Simulation summary

bare (110) face of W, one impact of a neutral 25 eV Ar atom, normal incidence, aimed 0.1 Å from the center of the widest gap in the top layer, impact parameters 1.57 and 1.73 Å to two top-layer W atoms, slab temperature 0 K, depth measured from the topmost host atom (negative above it) by r²SCAN molecular dynamics (remark: one trajectory, not a mean) → projectile depth d(t = 1.2 fs) -3.97 Å, projectile depth d(t = 7.1 fs) -3.32 Å, projectile depth d(t = 13 fs) -2.67 Å, projectile depth d(t = 19.1 fs) -2.02 Å, projectile depth d(t = 25.4 fs) -1.38 Å, projectile depth d(t = 33 fs) -0.75 Å
Si(100)-(2×1), with one H on each dimer atom, one impact of a neutral 25 eV Ar atom, incident along the normal, on a line that passes 0.35 Å from H 1.4 Å above the top and 0.28 Å from Si at the top, slab at 0 K, depths below the host's highest atom, negative above it by r²SCAN molecular dynamics (remark: one trajectory, not a mean) → projectile depth d(t = 34.7 fs) -1.10 Å, projectile depth d(t = 56.9 fs) -0.62 Å, projectile depth d(t = 116.4 fs) -0.42 Å, projectile depth d(t = 182.6 fs) -0.68 Å, projectile depth d(t = 291.3 fs) -2.28 Å, projectile depth d(t = 353.5 fs) -3.35 Å